* Al2GaScN4 [Pm]: PET-MAD-S 1.6 (machine-learned potential) G_H 89.39 GPa, E_VRH 230.5 GPa, Poisson's ratio (Voigt–Reuss–Hill average) 0.289, longitudinal sound speed in the polycrystalline material 8.657 km/s, v_t (polycrystal) 4.714 km/s, θ_D from elastic constants 691.7 K
* Sn4Si4C5Ge3 [P3m1], pressurized to 1.5 GPa: LDA density of states within about 0.4 eV of the Fermi energy 0.146 states/eV per atom
* RuCoCuAl [F-43m]: MACE-MPA-0 (machine-learned potential) longitudinal sound speed in the polycrystalline material 5.729 km/s, v_t (polycrystal) 2.890 km/s, θ_D from elastic constants 414.0 K
* AlGaCu2S4 [I-4], +0.75% (001) biaxial strain: vdW-DF2 volume 20.9 Å3/atom
* Mg2CdZn3Te6 [P3m1]: PBEsol formation energy from the elements -0.51 eV atom⁻¹
* α-PbO2-type magnesium dihydride, Pbcn starting configuration: PBEsol total (electronic + ionic) dielectric constant 11.7
* zinc-blende gallium monophosphide: LDA ⟨ε_∞⟩ 11.36, mean long-wavelength refractive index 3.370, extraordinary minus ordinary refractive index 0.000; vs experiment: electronic permittivity 9.1 (300 K), refractive index 3.2 (sphalerite)
* CoAg [P4/mmm]: PBEsol net spin moment 0.89 Bohr magnetons per atom
* HfZrO4 [I41/a]: SevenNet-0 (machine-learned potential) volume 11.5 Å3/atom
* CdY2S4 thiospinel, +0.5% (001) biaxial strain: PBEsol (remark: without LO-TO splitting) top zone-centre optical mode 330 1/cm
* Sn3GeO8 [Immm], +0.5% biaxial strain in the (100) plane: TPSS computed minimum vertical band gap 1.143 eV
* Ru2Co2O7 [Fd-3m]: PBE+U largest local spin magnetic moment μ_spin 2.680 μB
* AlTa2CN2 [Pm]: MACE-MPA-0 (machine-learned potential) formation energy from the elements -0.46 eV atom⁻¹
* SnInAg2 [P-6m2]: PBE frequency of the lowest Γ-point optical mode (negative values denote imaginary frequencies) 32.11 1/cm
* MoCrC2 [R-3m]: PBE volume 9.6 Å3/atom
* Ge2STe [Cm], (100) plane strained biaxially by -2.25%, remaining dimensions unchanged: PW91 E_strain 9.998 meV/atom, mean in-plane stress σ_∥ (positive = tensile) -2.870 GPa
* Rh3Ge [Pm-3m]: PET-OMat-S (machine-learned potential) frequency of the lowest Γ-point optical mode (negative values denote imaginary frequencies) 103.8 1/cm
* Ga4InP5 [I-4], lattice fixed to that of InGa4As5: LDA directional harmonic mean hole mass ⟨1/m_h*⟩⁻¹ 0.096 m_e
* VNbTi2O8 [Pmmm]: PBEsol volume 10.6 Å3/atom
* Ta4VC5 [R-3m], +2% biaxial strain in the (0001) plane: PET-OMat-S (machine-learned potential) E_strain 14.10 meV/atom, mean in-plane stress σ_∥ (positive = tensile) 10.28 GPa
* SnGeTe2 [Cm], +2.4% shear strain between [001] and [010]: PBEsol E_strain 1.920 meV/atom, stress in shear 0.893 GPa
* AlGaSc6C2 [P4/mmm]: PBEsol (remark: doubtful) density of states within about 0.2 eV of the Fermi energy 0.193 states/eV per atom
* GePb2 [I-4m2]: r2SCAN+rVV10 volume 34.5 Å3/atom
* SnZrCa2O6 [Fm-3m]: PBE volume 13.9 Å3/atom